[DFT (PBEsol)] trigonal YAlWO6 (space group #149): minimum optical phonon frequency ω_min at the Γ point (imaginary modes negative) = 125.7 1/cm, mean clamped-ion dielectric constant = 4.554, long-wavelength refractive index n∞ averaged over polarisation directions = 2.134, linear birefringence (e-ray index minus o-ray index) = -0.095
[hybrid DFT (HSE06)] HfPtPdAu (space group I-4m2), on the lattice of HfPtPdCu: minimum optical phonon frequency ω_min at the Γ point (imaginary modes negative) = 131.4 1/cm
[SevenNet-l3i5 (machine-learned potential)] cubic LiZrRhSn (space group #216): minimum optical phonon frequency ω_min at the Γ point (imaginary modes negative) = 136.1 1/cm
[DFT (r2SCAN)] orthorhombic BaY2O4 (space group #63): minimum optical phonon frequency ω_min at the Γ point (imaginary modes negative) = 58.79 1/cm
[DFT (r2SCAN)] orthorhombic YMoN3 (space group #40), +1.5% biaxial strain in the (010) plane: minimum optical phonon frequency ω_min at the Γ point (imaginary modes negative) = 64.62 1/cm, mean clamped-ion dielectric constant = 7.548, long-wavelength refractive index n∞ averaged over polarisation directions = 2.747
[DFT (PBEsol)] trigonal Li3CeBi2 (space group #164), -1.5% biaxial strain in the (10-10) plane: minimum optical phonon frequency ω_min at the Γ point (imaginary modes negative) = 66.45 1/cm
[DFT (PBEsol)] tetragonal V2Al (space group #139): minimum optical phonon frequency ω_min at the Γ point (imaginary modes negative) = 271.0 1/cm
[DFT (r2SCAN)] monoclinic K2CaIBr3 (space group #8), +3% uniaxial strain along [010]: minimum optical phonon frequency ω_min at the Γ point (imaginary modes negative) = 42.60 1/cm, mean clamped-ion dielectric constant = 2.874, long-wavelength refractive index n∞ averaged over polarisation directions = 1.695
[DFT (PBEsol)] Nb3Co4Zn (space group R-3m): minimum optical phonon frequency ω_min at the Γ point (imaginary modes negative) = 72.06 1/cm
[r2SCAN+rVV10] ZrMoSe3Te (space group P3m1), +1% biaxial strain in the (0001) plane: minimum optical phonon frequency ω_min at the Γ point (imaginary modes negative) = 19.38 1/cm
[SevenNet-l3i5 (machine-learned potential)] rhombohedral GeTl2Se2O8 (space group #166): minimum optical phonon frequency ω_min at the Γ point (imaginary modes negative) = -94.72 1/cm
[PET-MAD-S 1.6 (machine-learned potential)] orthorhombic WNbCSi (space group #25): minimum optical phonon frequency ω_min at the Γ point (imaginary modes negative) = 144.0 1/cm
[DFT (r2SCAN)] orthorhombic In3GaP3Sb (space group #25): minimum optical phonon frequency ω_min at the Γ point (imaginary modes negative) = 45.33 1/cm, average κL at 300 K = 13.94 W m⁻¹ K⁻¹, Tr(κL)/3 at 300 K with zero isotopic mass variance = 14.05 W m⁻¹ K⁻¹
[r2SCAN+D3(BJ)] rhombohedral Li2ReCl6 (space group #148): minimum optical phonon frequency ω_min at the Γ point (imaginary modes negative) = 96.64 1/cm
[SevenNet-l3i5 (machine-learned potential)] tetragonal NiGe (space group #129), on the lattice of NiSi: minimum optical phonon frequency ω_min at the Γ point (imaginary modes negative) = 124.0 1/cm
[GFN1-xTB (tight binding)] tetragonal In4AlP4As (space group #119), at 1 GPa: minimum optical phonon frequency ω_min at the Γ point (imaginary modes negative) = 28.65 1/cm
[DFT (PBEsol)] orthorhombic ZrMo2O8 (space group #31), -0.8% biaxial strain in the (001) plane: minimum optical phonon frequency ω_min at the Γ point (imaginary modes negative) = 18.98 1/cm, mean clamped-ion dielectric constant = 3.777, long-wavelength refractive index n∞ averaged over polarisation directions = 1.944
[DFT (r2SCAN)] Ta4Cr (space group R-3m), on the lattice of V4Cr: minimum optical phonon frequency ω_min at the Γ point (imaginary modes negative) = 175.1 1/cm
[hybrid DFT (HSE06)] wurtzite GaN (space group #186), +3% biaxial strain in the (10-10) plane, other dimensions held: minimum optical phonon frequency ω_min at the Γ point (imaginary modes negative) = 146.1 1/cm
[rVV10] CaGe3S4 (space group Pm), +2.4% biaxial strain in the (010) plane, other dimensions held: minimum optical phonon frequency ω_min at the Γ point (imaginary modes negative) = 37.51 1/cm
[DFT (PBEsol)] rhombohedral Mg2Cd3S3Se2 (space group #160), -1.5% biaxial strain in the (0001) plane: minimum optical phonon frequency ω_min at the Γ point (imaginary modes negative) = 25.41 1/cm
[SevenNet-l3i5 (machine-learned potential)] hexagonal SrPdMg (space group #187): minimum optical phonon frequency ω_min at the Γ point (imaginary modes negative) = 56.55 1/cm
[PET-OMAD-S (machine-learned potential)] tetragonal In4AlPBi4 (space group #119) (remark: metallic, and in good metals electrons carry most of the heat; the lattice part leaves out scattering by electrons, so may be too high): minimum optical phonon frequency ω_min at the Γ point (imaginary modes negative) = 26.06 1/cm, average κL at 300 K = 2.086 W m⁻¹ K⁻¹, κ_lat ⊥ c at 300 K = 2.363 W m⁻¹ K⁻¹, Tr(κL)/3 at 300 K with zero isotopic mass variance = 2.086 W m⁻¹ K⁻¹
[DFT (PBEsol)] cubic HfPt3 (space group #221), on the lattice of VPt3: minimum optical phonon frequency ω_min at the Γ point (imaginary modes negative) = 146.9 1/cm
[DFT (PBEsol)] trigonal In2AlN2P (space group #156): minimum optical phonon frequency ω_min at the Γ point (imaginary modes negative) = 32.55 1/cm
[MACE-MPA-0 (machine-learned potential)] tetragonal Ga2SbS4 (space group #87), +2.4% biaxial strain in the (001) plane, other dimensions held: minimum optical phonon frequency ω_min at the Γ point (imaginary modes negative) = -59.00 1/cm
[r2SCAN+D4] alpha-AgAlO2, +1.6% biaxial strain in the (10-10) plane: minimum optical phonon frequency ω_min at the Γ point (imaginary modes negative) = 96.81 1/cm, mean clamped-ion dielectric constant = 5.362, long-wavelength refractive index n∞ averaged over polarisation directions = 2.316
[rev-vdW-DF2] chalcopyrite AgGaTe2, +3% biaxial strain in the (110) plane: minimum optical phonon frequency ω_min at the Γ point (imaginary modes negative) = -43.69 1/cm
[hybrid DFT (HSE06)] orthorhombic FrK3Br4 (space group #65): minimum optical phonon frequency ω_min at the Γ point (imaginary modes negative) = 32.47 1/cm
[DFT (PBEsol)] CsK2Rb2F5 (space group C2/m): minimum optical phonon frequency ω_min at the Γ point (imaginary modes negative) = 47.21 1/cm, mean clamped-ion dielectric constant = 2.175, long-wavelength refractive index n∞ averaged over polarisation directions = 1.475
[DFT (PBEsol)] hexagonal NaScTe2 (space group #194): minimum optical phonon frequency ω_min at the Γ point (imaginary modes negative) = 24.08 1/cm
[PET-OMAD-S (machine-learned potential)] rhombohedral KYS2 (space group #166), +2% biaxial strain in the (11-20) plane, other dimensions held: minimum optical phonon frequency ω_min at the Γ point (imaginary modes negative) = 89.09 1/cm